First-principles data

At the revTPSS level, WC-type MoN in P-6m2 (remark: doubtful: it includes the strain energy of another functional's geometry) shows an energy difference ΔE with respect to the P63mc phase of 115.2 meV atom⁻¹.
According to PET-OMat-S (machine-learned potential), wurtzite ZnS (started as wurtzite) has an energy difference ΔE with respect to the P63mc phase of 1.40 meV atom⁻¹.
At the Vashishta (force field) level, 21R-SiC in R3m shows an energy difference ΔE with respect to the P63mc phase of -2.59 meV atom⁻¹.
At the DFT (r2SCAN) level, ordered ZnS0.5Se0.5 in R3m, No. 160 (remark: doubtful: it includes the strain energy of another functional's geometry) shows an energy difference ΔE with respect to the P63mc phase of -1.70 meV atom⁻¹.
According to DFT (r2SCAN), SnS2 in P63/mmc (remark: doubtful: it includes the strain energy of another functional's geometry) has an energy difference ΔE with respect to the P63mc phase of 322.9 meV atom⁻¹.